Calculated properties

1. CaF2 in Fm-3m, +1.12% shear strain between [110] and [001]: r²SCAN energy relative to the unstrained structure 0.186 meV atom⁻¹, shear stress σs 0.394 GPa
2. cubic AlSb, [110] axis strained uniaxially by +1%: r²SCAN energy relative to the unstrained structure 0.777 meV atom⁻¹, σ (uniaxial, tension positive) 0.836 GPa
3. ordered Cd0.25Hg0.25Zn0.5S in Cm, no. 8, [010] axis strained uniaxially by +1.5%: Stillinger-Weber (force field) energy relative to the unstrained structure 1.497 meV atom⁻¹, σ (uniaxial, tension positive) 1.457 GPa
4. ordered CdS0.25Se0.5Te0.25 in R3m, no. 160, biaxially strained by +2% in the (10-10) plane, cell otherwise fixed: Stillinger-Weber (force field) energy relative to the unstrained structure 8.451 meV atom⁻¹, average in-plane stress (σxx + σyy)/2 (tensile > 0) 2.303 GPa
5. strontium bismuth oxide (Sr2Bi2O7) in Imma, no. 74, biaxially strained by +1% in the (010) plane, cell otherwise fixed: PBEsol energy relative to the unstrained structure 2.397 meV atom⁻¹, average in-plane stress (σxx + σyy)/2 (tensile > 0) 2.494 GPa
6. rubidium sodium sulfide (RbNaS) in P4/nmm, no. 129, [001] axis strained uniaxially by -0.5%: PET-MAD-S 1.6 (machine-learned potential) energy relative to the unstrained structure 0.052 meV atom⁻¹, σ (uniaxial, tension positive) -0.122 GPa
7. CdIn4P4Se in R3m, no. 160, [1-100]–[11-20] shear strain: +2.4%: PBEsol energy relative to the unstrained structure 1.485 meV atom⁻¹, shear stress σs 0.766 GPa
8. orthorhombic perovskite KNbO3, [001]–[100] shear strain: +3.38%: r²SCAN energy relative to the unstrained structure 3.811 meV atom⁻¹, shear stress σs 2.895 GPa
9. Ge5Si3 in R3m, +1.2% uniaxial strain along [11-20]: GFN1-xTB (tight binding) energy relative to the unstrained structure 1.043 meV atom⁻¹, σ (uniaxial, tension positive) 1.175 GPa
10. lithium scandium lead oxide (LiScPb2O6) in R3, no. 146, [11-20] axis strained uniaxially by +0.8%: r²SCAN energy relative to the unstrained structure 0.375 meV atom⁻¹, σ (uniaxial, tension positive) 1.202 GPa
11. Bi2WO6 in Aea2, -2.25% uniaxial strain along [010]: PET-MAD-S 1.6 (machine-learned potential) energy relative to the unstrained structure 2.001 meV atom⁻¹, σ (uniaxial, tension positive) -2.004 GPa
12. Pb3Sn3S2Se4 in P-3m1, +1.5% uniaxial strain along [1-100]: rev-vdW-DF2 energy relative to the unstrained structure 1.146 meV atom⁻¹, σ (uniaxial, tension positive) 0.870 GPa
13. K in Im-3m, +1% biaxial strain in the (001) plane: MACE-MPA-0 (machine-learned potential) energy relative to the unstrained structure 0.180 meV atom⁻¹, average in-plane stress (σxx + σyy)/2 (tensile > 0) 0.037 GPa
14. rutile GeO2, [110] axis strained uniaxially by +2.4%: rigid-ion Morse (force field) energy relative to the unstrained structure 6.845 meV atom⁻¹, σ (uniaxial, tension positive) 9.405 GPa
15. ordered In0.6Al0.4P0.8Sb0.2 in R3m, no. 160, biaxial ε∥ = +3%, (0001) plane: PET-OMAD-S (machine-learned potential) energy relative to the unstrained structure 16.76 meV atom⁻¹, average in-plane stress (σxx + σyy)/2 (tensile > 0) 3.473 GPa
16. Ta-Au compound TaAu5 in C2/m, no. 12, biaxial ε∥ = +3%, (001) plane: EAM (force field) (remark: doubtful: it relaxed to a cell whose proportions differ from the given one's by over 8%) energy relative to the unstrained structure 16.48 meV atom⁻¹, average in-plane stress (σxx + σyy)/2 (tensile > 0) 4.781 GPa
17. KSnFI2 in P21/m, no. 11, biaxially strained by +3% in the (001) plane, cell otherwise fixed: SevenNet-l3i5+D3(BJ) (machine-learned potential) (remark: doubtful: it relaxed to a cell whose proportions differ from the given one's by over 8%) energy relative to the unstrained structure 6.565 meV atom⁻¹, average in-plane stress (σxx + σyy)/2 (tensile > 0) 1.008 GPa
18. Zn3S2Te in I-4m2, +2.4% biaxial strain in the (001) plane: LDA energy relative to the unstrained structure 6.403 meV atom⁻¹, average in-plane stress (σxx + σyy)/2 (tensile > 0) 2.036 GPa
19. L10 AuCu in P4/mmm, no. 123, [001] axis strained uniaxially by -2.4%: EAM (force field) energy relative to the unstrained structure 0.533 meV atom⁻¹, σ (uniaxial, tension positive) -0.442 GPa
20. ordered Mg0.5Zn0.5O in P-4m2, no. 115, [001] axis strained uniaxially by -2%: rigid-ion Morse (force field) energy relative to the unstrained structure 0.500 meV atom⁻¹, σ (uniaxial, tension positive) -0.628 GPa
21. Ti-Pd compound TiPd7 in Fm-3m, no. 225, biaxial ε∥ = -1.5%, (001) plane: PET-OMat-S (machine-learned potential) energy relative to the unstrained structure 3.382 meV atom⁻¹, average in-plane stress (σxx + σyy)/2 (tensile > 0) -2.506 GPa
22. AgSO4 in P-1, no. 2, biaxial ε∥ = +1.5%, (010) plane: PET-OMAD-S (machine-learned potential) energy relative to the unstrained structure 0.705 meV atom⁻¹, average in-plane stress (σxx + σyy)/2 (tensile > 0) 0.500 GPa
23. Ga2SeTe2 in Cc, no. 9, biaxial ε∥ = -1%, (010) plane: PBEsol energy relative to the unstrained structure 1.103 meV atom⁻¹, average in-plane stress (σxx + σyy)/2 (tensile > 0) -0.623 GPa
24. aluminum selenide (Al2Se5) in I4/m, no. 87, biaxial ε∥ = +1%, (001) plane: PBEsol energy relative to the unstrained structure 0.577 meV atom⁻¹, average in-plane stress (σxx + σyy)/2 (tensile > 0) 0.450 GPa